Relaxed structures from a DFT study of Fe on Si's site at the Si core of the basal 90° Shockley partial in SiC (P63mc)

They can include metastable forms and reference structures, such as a clean host or a free molecule. Learned potentials proposed many of the starting structures, and made any amorphous part.

The defect in the dipole's cell (C448FeSi447, charge +1, net moment 3 μB), relaxed in r2SCAN:
896
Lattice="19.5527 -20.1928 -1.5565 17.7566 20.1928 1.5522 0 0 12.3107" pbc="T T T"
Si 8.974 -2.386 -0.185
C 8.889 -5.504 -0.064
C 17.574 -17.964 -0.017
Si 19.369 -17.342 -0.011
C 19.453 -15.449 -0.012
Si 15.941 -14.792 -0.014
Si 21.243 -14.824 -0.012
C 15.97 -12.903 -0.013
C 21.283 -12.922 -0.014
Si 14.207 -12.271 -0.013
Si 19.513 -12.288 -0.013
Si 24.853 -12.312 -0.02
C 14.205 -10.4 -0.014
C 19.521 -10.396 -0.012
C 24.865 -10.4 -0.014
Si 12.43 -9.788 -0.016
Si 17.743 -9.765 -0.012
Si 23.084 -9.758 -0.011
Si 28.433 -9.764 -0.015
C 12.412 -7.915 -0.02
C 17.721 -7.872 -0.01
C 23.076 -7.846 -0.008
C 28.44 -7.831 -0.008
Si 8.883 -7.352 -0.036
Si 14.171 -7.281 -0.012
Si 19.49 -7.242 -0.008
Si 24.857 -7.204 -0.007
Si 30.232 -7.206 -0.015
C 14.13 -5.405 -0.008
C 19.437 -5.351 -0.005
C 24.83 -5.288 -0.001
C 30.254 -5.282 -0.018
Si 10.644 -4.886 -0.019
Si 5.407 -4.812 -0.022
Si 15.874 -4.748 -0.005
Si 21.201 -4.71 -0.005
Si 32.076 -4.687 -0.012
Si 26.619 -4.628 0.026
C 10.653 -3.055 -0.008
C 5.489 -2.926 -0.019
C 15.775 -2.857 0.004
C 21.09 -2.812 -0.005
C 32.15 -2.778 -0.017
Si 13.989 -2.254 0.005
Si 3.788 -2.238 0.01
Si 19.267 -2.2 -0.001
Si 24.665 -2.135 0.018
Si 30.362 -2.105 -0.03
C 13.787 -0.366 0.029
C 19.066 -0.314 0.004
C 24.345 -0.253 -0.012
C 36.003 -0.303 -0.007
C 26.568 -2.684 0.074
C 4.053 -0.346 0.07
Si 5.931 0.243 0.122
Si 11.992 0.229 0.072
Fe 27.294 0.486 0.262
Si 9.406 0.204 1.202
C 8.071 -3.028 1.362
C 8.969 2.095 1.413
C 20.229 -17.98 1.53
C 22.119 -15.467 1.528
C 16.804 -15.431 1.524
Si 23.92 -14.852 1.521
Si 18.585 -14.807 1.525
C 13.327 -12.879 1.526
C 18.623 -12.912 1.526
C 23.953 -12.94 1.521
Si 16.858 -12.279 1.525
Si 22.178 -12.297 1.525
C 11.549 -10.41 1.524
C 16.86 -10.397 1.526
C 22.191 -10.395 1.527
C 27.539 -10.409 1.523
Si 9.773 -9.806 1.521
Si 15.085 -9.774 1.526
Si 20.408 -9.763 1.528
Si 25.76 -9.758 1.526
C 9.765 -7.942 1.51
C 15.063 -7.892 1.525
C 20.391 -7.862 1.531
C 25.76 -7.834 1.531
Si 11.529 -7.323 1.525
Si 16.824 -7.256 1.529
Si 22.166 -7.229 1.532
Si 27.546 -7.192 1.535
C 6.256 -5.456 1.515
C 11.509 -5.463 1.529
C 16.773 -5.371 1.533
C 22.119 -5.332 1.535
C 27.55 -5.267 1.547
Si 8.029 -4.876 1.456
Si 13.242 -4.786 1.53
Si 18.527 -4.727 1.534
Si 23.891 -4.684 1.537
Si 29.373 -4.65 1.533
C 2.886 -2.871 1.54
C 13.168 -2.896 1.543
C 18.415 -2.833 1.538
C 23.783 -2.783 1.539
C 29.425 -2.737 1.53
Si 6.372 -2.358 1.526
Si 11.396 -2.31 1.527
Si 16.611 -2.217 1.544
Si 21.942 -2.182 1.538
Si 33.108 -2.171 1.525
C 1.341 -0.317 1.549
C 21.714 -0.295 1.536
C 33.345 -0.278 1.498
Si 19.901 0.328 1.543
Si 35.155 0.338 1.522
Si 29.87 0.434 1.506
Si 25.084 0.522 1.492
C 3.352 2.193 1.55
C 19.734 2.22 1.545
C 30.07 2.308 1.549
Si 5.182 2.796 1.543
Si 10.754 2.757 1.516
Si 16.156 2.822 1.548
Si 21.474 2.868 1.545
Si 31.857 2.903 1.539
C 5.248 4.697 1.535
C 10.689 4.66 1.531
C 16.07 4.712 1.543
C 21.401 4.748 1.546
C 31.919 4.784 1.539
Si 7.057 5.306 1.508
Si 12.47 5.316 1.54
Si 17.839 5.356 1.544
Si 23.15 5.402 1.55
Si 28.43 5.457 1.544
C 7.077 7.229 1.527
C 12.444 7.227 1.541
C 17.799 7.251 1.543
C 23.121 7.278 1.545
C 28.426 7.32 1.539
Si 10.655 7.853 1.538
Si 16.013 7.87 1.543
Si 21.342 7.887 1.544
Si 26.653 7.917 1.544
C 10.657 9.773 1.542
C 16.006 9.765 1.544
C 21.33 9.764 1.542
C 26.644 9.775 1.536
Si 14.229 10.403 1.544
Si 19.558 10.396 1.543
Si 24.868 10.384 1.538
C 14.249 12.311 1.547
C 19.571 12.287 1.544
C 24.866 12.25 1.534
Si 16.039 12.93 1.546
Si 21.347 12.899 1.541
C 16.092 14.826 1.548
C 21.388 14.78 1.542
Si 17.89 15.45 1.548
Si 27.614 -2.108 1.614
C 11.157 -0.421 1.593
C 16.397 -0.331 1.561
Si 3.151 0.302 1.566
Si 14.572 0.285 1.585
C 14.385 2.178 1.551
C 24.944 2.35 1.561
Si 26.688 2.953 1.606
C 26.675 4.82 1.562
C 18 17.347 1.554
Si 16.252 17.995 1.551
C 6.745 -0.523 1.758
C 28.008 -0.237 1.838
C 8.277 -0.527 2.471
Si 8.808 -2.357 2.905
Si 8.882 -7.339 3.044
C 8.878 -5.479 3.019
Si 10.617 -4.83 3.049
C 24.415 -0.251 3.032
C 30.765 -0.235 2.994
Si 32.538 0.368 3.039
Si 7.942 2.718 2.971
C 7.955 4.641 3.026
C 17.571 -17.963 3.061
Si 19.366 -17.341 3.066
C 19.451 -15.448 3.065
Si 15.952 -14.778 3.065
Si 21.241 -14.823 3.065
C 15.977 -12.895 3.065
C 21.282 -12.921 3.064
Si 14.21 -12.273 3.066
Si 19.511 -12.288 3.065
Si 24.855 -12.314 3.058
C 14.207 -10.402 3.065
C 19.52 -10.396 3.067
C 24.866 -10.401 3.064
Si 12.433 -9.792 3.062
Si 17.742 -9.766 3.066
Si 23.084 -9.76 3.066
Si 28.432 -9.763 3.064
C 12.418 -7.925 3.058
C 17.72 -7.873 3.068
C 23.075 -7.848 3.07
C 28.44 -7.831 3.074
Si 14.173 -7.282 3.063
Si 19.488 -7.243 3.07
Si 24.856 -7.207 3.071
Si 30.232 -7.205 3.074
C 14.133 -5.405 3.065
C 19.435 -5.352 3.073
C 24.827 -5.295 3.074
C 30.255 -5.282 3.081
Si 5.408 -4.818 3.064
Si 15.874 -4.746 3.072
Si 21.199 -4.712 3.074
Si 32.081 -4.693 3.073
Si 26.614 -4.634 3.081
C 5.494 -2.94 3.072
C 10.575 -2.936 3.057
C 15.772 -2.853 3.08
C 21.084 -2.816 3.076
C 32.164 -2.793 3.075
C 26.554 -2.701 3.089
Si 3.783 -2.248 3.079
Si 13.98 -2.247 3.087
Si 19.264 -2.201 3.078
Si 24.676 -2.142 3.061
Si 30.391 -2.106 3.066
C 3.971 -0.35 3.109
C 13.703 -0.365 3.142
C 19.056 -0.315 3.076
C 35.995 -0.301 3.071
Si 5.765 0.24 3.146
Si 0.501 0.321 3.091
Si 17.25 0.311 3.088
Si 22.543 0.362 3.064
C 6.068 2.131 3.067
C 11.664 2.12 3.087
C 17.075 2.204 3.084
C 22.363 2.245 3.085
C 32.702 2.259 3.07
Si 2.487 2.83 3.091
Si 13.455 2.782 3.091
Si 18.827 2.844 3.081
Si 24.079 2.923 3.114
Si 34.483 2.872 3.072
Si 29.282 3.011 3.097
C 13.379 4.681 3.081
C 18.744 4.73 3.081
C 24.038 4.79 3.095
C 29.302 4.856 3.081
Si 9.759 5.278 3.065
Si 15.158 5.335 3.083
Si 20.501 5.375 3.083
Si 25.789 5.437 3.1
Si 31.073 5.442 3.08
C 9.758 7.208 3.075
C 15.123 7.239 3.082
C 20.464 7.262 3.082
C 25.773 7.303 3.083
Si 7.978 7.861 3.069
Si 13.333 7.86 3.082
Si 18.683 7.879 3.082
Si 23.996 7.902 3.082
Si 29.312 7.922 3.079
C 13.331 9.768 3.083
C 18.672 9.765 3.081
C 23.985 9.767 3.078
Si 11.552 10.419 3.081
Si 16.898 10.4 3.082
Si 22.211 10.39 3.08
C 11.566 12.346 3.085
C 16.918 12.298 3.084
C 22.217 12.269 3.079
Si 18.699 12.918 3.083
Si 23.99 12.869 3.072
Si 13.365 12.953 3.084
C 18.751 14.808 3.086
C 13.406 14.856 3.085
Si 20.537 15.428 3.084
Si 15.218 15.469 3.086
C 15.319 17.369 3.087
Si 18.909 17.979 3.093
Si 11.822 0.22 3.188
C 27.538 2.376 3.165
Si 27.865 0.571 3.528
Si 8.339 0.213 4.293
C 8.057 -3.006 4.496
Si 29.972 0.546 4.492
C 8.796 2.081 4.503
C 20.227 -17.978 4.604
Si 22.036 -17.36 4.609
C 22.118 -15.465 4.602
C 16.805 -15.433 4.603
Si 23.919 -14.851 4.596
Si 18.585 -14.808 4.605
C 13.323 -12.886 4.604
C 18.623 -12.912 4.605
C 23.953 -12.939 4.597
Si 16.858 -12.279 4.605
Si 22.178 -12.297 4.602
C 11.55 -10.408 4.601
C 16.86 -10.396 4.606
C 22.19 -10.396 4.605
C 27.538 -10.411 4.6
Si 9.773 -9.806 4.596
Si 15.085 -9.772 4.604
Si 20.409 -9.762 4.606
Si 25.76 -9.758 4.604
C 9.765 -7.944 4.582
C 15.062 -7.889 4.604
C 20.392 -7.861 4.608
C 25.759 -7.833 4.61
Si 11.528 -7.321 4.588
Si 16.824 -7.255 4.607
Si 22.168 -7.227 4.609
Si 27.543 -7.185 4.614
C 6.256 -5.462 4.596
C 11.507 -5.457 4.582
C 16.772 -5.37 4.611
C 22.124 -5.327 4.613
C 27.531 -5.248 4.627
Si 8.02 -4.867 4.555
Si 13.248 -4.797 4.604
Si 18.526 -4.727 4.613
Si 23.899 -4.677 4.614
Si 29.335 -4.607 4.61
C 2.888 -2.865 4.62
C 13.183 -2.917 4.615
C 18.414 -2.833 4.617
C 23.805 -2.772 4.611
C 29.327 -2.627 4.606
Si 11.415 -2.364 4.627
Si 6.375 -2.299 4.608
Si 16.612 -2.217 4.62
Si 21.947 -2.178 4.612
Si 33.12 -2.174 4.604
C 1.355 -0.317 4.639
C 16.411 -0.331 4.627
C 21.698 -0.295 4.591
C 33.344 -0.28 4.592
Si 14.598 0.287 4.642
Si 19.892 0.329 4.608
Si 35.152 0.339 4.608
Si 25.11 0.386 4.632
C 3.366 2.188 4.633
C 14.401 2.18 4.624
C 19.724 2.22 4.619
C 24.961 2.283 4.641
C 30.146 2.395 4.619
Si 10.684 2.684 4.599
Si 5.202 2.781 4.627
Si 16.163 2.825 4.623
Si 21.463 2.867 4.622
Si 31.896 2.942 4.615
C 10.656 4.619 4.611
C 5.256 4.686 4.615
C 16.074 4.714 4.621
C 21.396 4.75 4.621
C 26.663 4.838 4.646
C 31.942 4.812 4.616
Si 7.064 5.293 4.588
Si 12.453 5.295 4.617
Si 17.841 5.357 4.621
Si 23.142 5.415 4.624
Si 28.428 5.454 4.629
C 7.08 7.221 4.604
C 12.436 7.216 4.618
C 17.8 7.251 4.621
C 23.117 7.288 4.62
C 28.427 7.319 4.621
Si 10.653 7.853 4.615
Si 16.014 7.871 4.62
Si 21.34 7.891 4.62
Si 26.652 7.916 4.621
C 10.657 9.773 4.618
C 16.007 9.766 4.621
C 21.328 9.766 4.619
C 26.643 9.774 4.613
Si 14.229 10.405 4.62
Si 19.556 10.397 4.62
Si 24.868 10.386 4.615
C 14.249 12.313 4.622
C 19.57 12.286 4.621
C 24.867 12.255 4.611
Si 16.039 12.931 4.622
Si 21.345 12.898 4.619
C 16.092 14.827 4.624
C 21.387 14.779 4.62
Si 17.89 15.452 4.625
C 17.999 17.35 4.63
Si 16.249 17.995 4.627
Si 27.375 -2.072 4.679
C 6.593 -0.403 4.687
Si 3.178 0.297 4.665
Si 26.669 2.983 4.679
C 11.027 -0.534 4.837
C 26.87 -0.242 4.83
C 9.484 -0.554 5.513
Si 8.974 -2.386 5.97
C 17.578 -17.964 6.139
Si 19.371 -17.341 6.144
C 19.455 -15.449 6.143
Si 15.942 -14.792 6.141
Si 21.244 -14.824 6.143
C 15.971 -12.903 6.142
C 21.283 -12.922 6.142
Si 14.208 -12.271 6.141
Si 19.513 -12.288 6.143
Si 24.853 -12.312 6.136
C 14.205 -10.399 6.141
C 19.521 -10.396 6.144
C 24.865 -10.4 6.142
Si 12.43 -9.787 6.139
Si 17.743 -9.764 6.144
Si 23.083 -9.759 6.144
Si 28.433 -9.764 6.14
C 12.412 -7.914 6.135
C 17.721 -7.872 6.146
C 23.075 -7.846 6.148
C 28.441 -7.833 6.147
Si 8.882 -7.352 6.119
Si 14.171 -7.28 6.143
Si 19.489 -7.242 6.148
Si 24.856 -7.204 6.149
Si 30.233 -7.208 6.138
C 8.889 -5.504 6.092
C 14.131 -5.404 6.147
C 30.258 -5.289 6.133
Si 10.644 -4.886 6.136
Si 5.407 -4.812 6.133
Si 32.08 -4.691 6.142
C 10.653 -3.055 6.147
C 5.489 -2.926 6.136
C 32.161 -2.785 6.136
Si 30.377 -2.111 6.124
C 24.23 -0.264 6.126
C 36.001 -0.302 6.144
C 30.659 -0.219 6.075
Si 22.487 0.352 6.144
Si 32.504 0.373 6.12
C 11.691 2.121 6.143
Si 7.953 2.722 6.09
C 7.958 4.644 6.125
Si 9.76 5.282 6.145
Si 7.978 7.861 6.146
C 19.436 -5.351 6.151
C 24.827 -5.29 6.157
Si 15.875 -4.747 6.151
Si 21.2 -4.709 6.151
Si 26.616 -4.627 6.188
C 15.776 -2.856 6.159
C 21.087 -2.811 6.152
C 26.56 -2.692 6.248
Si 13.99 -2.253 6.16
Si 3.788 -2.238 6.165
Si 19.266 -2.198 6.156
Si 24.641 -2.122 6.178
C 13.789 -0.366 6.185
C 4.052 -0.346 6.225
C 19.061 -0.312 6.159
Si 11.993 0.229 6.228
Si 0.495 0.323 6.164
Si 17.244 0.312 6.17
C 6.098 2.14 6.183
C 17.071 2.204 6.165
C 22.346 2.246 6.156
C 32.701 2.258 6.15
C 27.516 2.357 6.221
Si 13.467 2.794 6.155
Si 18.826 2.842 6.162
Si 24.062 2.939 6.158
Si 34.484 2.87 6.155
Si 29.271 2.954 6.171
C 13.384 4.688 6.157
C 18.743 4.729 6.161
C 24.028 4.804 6.157
C 29.294 4.824 6.164
Si 15.161 5.338 6.158
Si 20.501 5.374 6.161
Si 31.066 5.43 6.156
Si 25.78 5.452 6.175
C 9.759 7.21 6.152
C 15.125 7.24 6.159
C 20.465 7.262 6.16
C 25.769 7.314 6.163
Si 13.334 7.859 6.156
Si 18.683 7.879 6.16
Si 23.993 7.907 6.16
Si 29.312 7.925 6.157
C 13.333 9.766 6.158
C 18.672 9.765 6.16
C 23.983 9.771 6.155
Si 11.555 10.414 6.158
Si 16.898 10.4 6.16
Si 22.21 10.392 6.158
C 11.572 12.334 6.161
C 16.917 12.299 6.161
C 22.216 12.27 6.157
Si 13.367 12.949 6.162
Si 18.699 12.919 6.161
Si 23.99 12.867 6.152
C 18.751 14.81 6.163
C 13.413 14.85 6.164
Si 20.538 15.43 6.162
Si 15.222 15.467 6.164
C 15.327 17.367 6.165
Si 18.91 17.98 6.173
Si 5.931 0.243 6.277
Si 27.166 0.544 6.529
Si 9.406 0.204 7.357
C 8.071 -3.028 7.517
Si 8.029 -4.876 7.612
Si 25.076 0.539 7.577
C 8.969 2.095 7.568
C 20.229 -17.98 7.687
C 22.119 -15.466 7.684
C 16.806 -15.431 7.679
Si 23.92 -14.852 7.677
Si 18.586 -14.807 7.681
C 13.327 -12.88 7.68
C 18.623 -12.912 7.681
C 23.953 -12.94 7.677
Si 16.858 -12.279 7.68
Si 22.179 -12.297 7.681
C 11.549 -10.407 7.679
C 16.86 -10.397 7.682
C 22.191 -10.395 7.683
C 27.54 -10.41 7.678
Si 9.773 -9.805 7.677
Si 15.085 -9.774 7.681
Si 20.408 -9.763 7.684
Si 25.76 -9.758 7.681
C 9.764 -7.942 7.665
C 15.063 -7.892 7.681
C 20.391 -7.862 7.686
C 25.761 -7.834 7.687
Si 11.529 -7.323 7.68
Si 16.824 -7.255 7.685
Si 22.166 -7.228 7.687
Si 27.548 -7.194 7.69
C 6.256 -5.456 7.67
C 11.509 -5.463 7.684
C 16.773 -5.37 7.689
C 22.118 -5.331 7.691
C 27.557 -5.271 7.702
Si 13.242 -4.786 7.685
Si 18.527 -4.726 7.691
Si 23.89 -4.68 7.694
Si 29.384 -4.661 7.686
C 2.885 -2.871 7.696
C 13.169 -2.895 7.698
C 18.416 -2.832 7.696
C 23.776 -2.783 7.701
C 29.455 -2.762 7.685
Si 6.372 -2.358 7.681
Si 11.396 -2.31 7.682
Si 16.612 -2.216 7.701
Si 21.938 -2.176 7.696
Si 33.116 -2.175 7.679
Si 27.664 -2.1 7.75
C 11.157 -0.421 7.748
C 1.339 -0.317 7.704
C 16.4 -0.33 7.72
C 21.694 -0.293 7.698
C 33.356 -0.28 7.655
Si 3.15 0.302 7.721
Si 14.574 0.285 7.742
Si 19.895 0.329 7.703
Si 35.16 0.338 7.678
Si 29.942 0.397 7.662
C 3.351 2.194 7.705
C 14.386 2.178 7.707
C 19.727 2.22 7.701
C 30.089 2.289 7.703
C 24.911 2.391 7.707
Si 5.182 2.796 7.699
Si 10.754 2.757 7.671
Si 16.156 2.822 7.704
Si 21.467 2.868 7.698
Si 31.864 2.898 7.692
Si 26.659 3.006 7.74
C 5.248 4.697 7.69
C 10.689 4.66 7.686
C 16.071 4.712 7.699
C 21.397 4.75 7.701
C 31.923 4.782 7.694
C 26.664 4.855 7.719
Si 7.057 5.306 7.664
Si 12.47 5.315 7.695
Si 17.839 5.356 7.7
Si 23.144 5.41 7.704
Si 28.427 5.466 7.696
C 7.077 7.229 7.682
C 12.444 7.227 7.696
C 17.8 7.25 7.699
C 23.119 7.285 7.7
C 28.426 7.327 7.694
Si 10.655 7.853 7.693
Si 16.013 7.87 7.699
Si 21.341 7.89 7.699
Si 26.651 7.922 7.699
C 10.658 9.772 7.697
C 16.007 9.765 7.699
C 21.328 9.766 7.697
C 26.644 9.779 7.691
Si 14.229 10.402 7.698
Si 19.557 10.397 7.698
Si 24.866 10.385 7.694
C 14.249 12.31 7.7
C 19.57 12.287 7.699
C 24.865 12.251 7.689
Si 16.039 12.93 7.701
Si 21.346 12.9 7.696
C 16.092 14.825 7.702
C 21.388 14.781 7.697
Si 17.89 15.45 7.703
C 18 17.347 7.708
Si 16.252 17.995 7.704
C 28.179 -0.244 7.847
C 6.744 -0.523 7.913
C 8.277 -0.527 8.626
Si 8.807 -2.357 9.061
Si 7.942 2.718 9.127
C 17.571 -17.964 9.219
Si 19.366 -17.341 9.223
C 19.451 -15.448 9.221
Si 15.951 -14.78 9.219
Si 21.241 -14.823 9.22
C 15.976 -12.896 9.22
C 21.282 -12.921 9.219
Si 14.21 -12.273 9.22
Si 19.511 -12.288 9.221
Si 24.855 -12.314 9.213
C 14.207 -10.402 9.221
C 19.52 -10.396 9.222
C 24.867 -10.401 9.22
Si 12.432 -9.792 9.218
Si 17.742 -9.766 9.222
Si 23.084 -9.759 9.222
Si 28.433 -9.764 9.22
C 12.418 -7.925 9.214
C 17.72 -7.873 9.224
C 23.076 -7.846 9.225
C 28.441 -7.833 9.229
Si 8.882 -7.339 9.2
Si 14.173 -7.282 9.218
Si 19.489 -7.242 9.225
Si 24.858 -7.204 9.225
Si 30.234 -7.209 9.23
C 8.878 -5.479 9.175
C 14.133 -5.405 9.22
C 19.436 -5.351 9.229
C 24.832 -5.29 9.228
C 30.261 -5.29 9.238
Si 5.408 -4.818 9.219
Si 10.617 -4.83 9.205
Si 15.874 -4.746 9.228
Si 21.199 -4.709 9.23
Si 32.087 -4.698 9.228
Si 26.621 -4.629 9.228
C 5.494 -2.94 9.227
C 10.575 -2.936 9.212
C 15.772 -2.852 9.236
C 21.085 -2.814 9.236
C 32.179 -2.801 9.231
C 26.574 -2.69 9.224
Si 3.783 -2.248 9.235
Si 13.98 -2.247 9.243
Si 19.266 -2.2 9.237
Si 24.684 -2.12 9.205
Si 30.413 -2.116 9.219
C 19.062 -0.315 9.242
C 35.995 -0.301 9.23
C 24.407 -0.235 9.171
C 30.809 -0.249 9.167
Si 0.501 0.321 9.248
Si 17.254 0.312 9.249
Si 22.559 0.363 9.212
Si 32.561 0.364 9.206
C 6.068 2.131 9.222
C 11.665 2.12 9.242
C 17.076 2.204 9.242
C 22.356 2.247 9.239
C 32.709 2.256 9.227
Si 2.487 2.83 9.247
Si 13.455 2.782 9.246
Si 18.829 2.844 9.239
Si 24.066 2.941 9.249
Si 34.487 2.873 9.228
Si 29.283 3.008 9.231
C 7.955 4.641 9.181
C 13.379 4.681 9.237
C 18.745 4.73 9.239
C 29.302 4.855 9.229
Si 9.759 5.278 9.22
Si 15.158 5.335 9.239
Si 20.502 5.375 9.24
Si 31.074 5.442 9.231
C 9.758 7.208 9.23
C 15.123 7.239 9.238
C 20.465 7.262 9.238
C 25.77 7.316 9.241
Si 7.978 7.861 9.225
Si 13.333 7.86 9.237
Si 18.683 7.879 9.238
Si 23.993 7.907 9.239
Si 29.312 7.925 9.233
C 13.332 9.768 9.238
C 18.672 9.765 9.237
C 23.982 9.771 9.234
Si 11.553 10.417 9.236
Si 16.898 10.4 9.238
Si 22.21 10.392 9.235
C 11.567 12.343 9.24
C 16.917 12.298 9.239
C 22.216 12.271 9.235
Si 18.698 12.919 9.239
Si 23.989 12.869 9.228
Si 13.366 12.95 9.239
C 18.751 14.808 9.241
C 13.409 14.852 9.239
Si 20.537 15.428 9.239
Si 15.221 15.467 9.241
C 15.325 17.366 9.242
Si 18.908 17.979 9.248
C 13.703 -0.365 9.297
C 3.97 -0.35 9.264
Si 5.765 0.24 9.301
Si 11.822 0.22 9.344
C 27.531 2.388 9.272
C 24.031 4.806 9.252
Si 25.78 5.455 9.251
Si 27.875 0.579 9.513
Si 8.339 0.213 10.448
Si 29.962 0.543 10.624
C 9.765 -7.944 10.738
Si 11.528 -7.321 10.744
C 11.507 -5.457 10.737
Si 8.02 -4.867 10.711
C 8.057 -3.006 10.651
Si 25.147 0.416 10.747
C 8.796 2.081 10.658
Si 7.064 5.293 10.743
C 20.227 -17.978 10.761
Si 22.037 -17.36 10.765
C 22.118 -15.465 10.758
C 16.802 -15.434 10.758
Si 23.919 -14.851 10.752
Si 18.584 -14.809 10.76
C 13.323 -12.887 10.759
C 18.622 -12.913 10.76
C 23.953 -12.939 10.752
Si 16.857 -12.279 10.76
Si 22.178 -12.297 10.757
C 11.55 -10.41 10.757
C 16.86 -10.396 10.761
C 22.191 -10.395 10.76
C 27.539 -10.411 10.755
Si 9.773 -9.806 10.752
Si 15.085 -9.772 10.759
Si 20.409 -9.762 10.761
Si 25.76 -9.758 10.759
C 15.062 -7.889 10.759
C 20.393 -7.86 10.763
C 25.76 -7.832 10.764
Si 16.824 -7.255 10.762
Si 22.17 -7.225 10.764
Si 27.544 -7.185 10.768
C 6.256 -5.462 10.752
C 16.772 -5.37 10.766
C 22.127 -5.325 10.767
C 27.534 -5.247 10.778
Si 13.248 -4.797 10.759
Si 18.526 -4.727 10.768
Si 23.904 -4.672 10.766
Si 29.339 -4.612 10.762
C 2.888 -2.865 10.776
C 13.182 -2.917 10.77
C 18.414 -2.834 10.774
C 23.818 -2.763 10.765
C 29.337 -2.633 10.754
Si 11.415 -2.364 10.782
Si 6.375 -2.299 10.763
Si 16.612 -2.217 10.776
Si 21.958 -2.178 10.768
Si 33.122 -2.173 10.763
Si 27.405 -2.077 10.806
C 6.593 -0.403 10.843
C 1.356 -0.317 10.795
C 16.411 -0.331 10.784
C 21.735 -0.293 10.761
C 33.348 -0.28 10.763
C 26.897 -0.233 10.802
Si 3.178 0.297 10.821
Si 14.598 0.287 10.798
Si 19.909 0.329 10.773
Si 35.154 0.339 10.772
C 3.366 2.188 10.789
C 14.402 2.18 10.78
C 19.731 2.219 10.779
C 24.962 2.297 10.774
C 30.138 2.389 10.762
Si 10.684 2.684 10.755
Si 5.202 2.781 10.782
Si 16.164 2.825 10.779
Si 21.469 2.866 10.777
Si 31.894 2.939 10.765
Si 26.668 2.986 10.79
C 10.656 4.619 10.766
C 5.256 4.686 10.77
C 16.075 4.714 10.777
C 21.399 4.749 10.78
C 26.665 4.841 10.79
C 31.939 4.809 10.769
Si 12.453 5.295 10.772
Si 17.841 5.357 10.777
Si 23.144 5.416 10.784
Si 28.428 5.456 10.775
C 7.08 7.221 10.76
C 12.436 7.216 10.773
C 17.801 7.251 10.776
C 23.118 7.288 10.78
C 28.427 7.319 10.773
Si 10.653 7.853 10.77
Si 16.014 7.871 10.776
Si 21.34 7.891 10.778
Si 26.652 7.917 10.778
C 10.658 9.773 10.774
C 16.007 9.766 10.776
C 21.328 9.766 10.775
C 26.643 9.775 10.77
Si 14.229 10.405 10.776
Si 19.556 10.397 10.776
Si 24.868 10.386 10.771
C 14.249 12.313 10.778
C 19.57 12.287 10.777
C 24.867 12.255 10.766
Si 16.039 12.931 10.778
Si 21.345 12.898 10.775
C 16.092 14.826 10.78
C 21.387 14.779 10.776
Si 17.89 15.451 10.781
C 17.999 17.35 10.787
Si 16.249 17.995 10.784
C 11.026 -0.534 10.992
C 9.483 -0.554 11.668
C 30.609 -0.209 12.238
Si 7.953 2.722 12.246
Si 0.496 0.323 12.321
Si 17.245 0.311 12.325
Si 22.53 0.36 12.31
Si 32.486 0.376 12.281
C 6.099 2.14 12.338
C 11.691 2.121 12.298
C 17.074 2.203 12.321
C 22.366 2.246 12.317
C 32.69 2.259 12.307
C 27.515 2.376 12.336
Si 13.467 2.795 12.31
Si 18.829 2.842 12.318
Si 24.084 2.929 12.307
Si 34.48 2.87 12.31
Si 29.282 2.961 12.31
C 7.958 4.644 12.281
C 13.383 4.688 12.312
C 18.744 4.728 12.317
C 24.039 4.792 12.318
C 29.292 4.827 12.313
Si 9.76 5.282 12.3
Si 15.161 5.339 12.313
Si 20.502 5.374 12.317
Si 25.79 5.438 12.33
Si 31.069 5.431 12.309
C 9.759 7.21 12.308
C 15.124 7.24 12.314
C 20.465 7.261 12.316
C 25.773 7.304 12.32
Si 7.978 7.861 12.302
Si 13.334 7.859 12.311
Si 18.683 7.879 12.316
Si 23.996 7.903 12.317
Si 29.311 7.923 12.312
C 13.333 9.766 12.313
C 18.672 9.765 12.315
C 23.985 9.768 12.311
Si 11.555 10.414 12.314
Si 16.898 10.4 12.316
Si 22.211 10.39 12.313
C 11.572 12.334 12.319
C 16.917 12.299 12.317
C 22.217 12.269 12.312
Si 13.368 12.949 12.319
Si 18.699 12.919 12.316
Si 23.99 12.866 12.307
C 18.751 14.809 12.319
C 13.413 14.85 12.323
Si 20.538 15.43 12.318
Si 15.222 15.467 12.321
C 15.328 17.366 12.324
Si 18.91 17.98 12.329
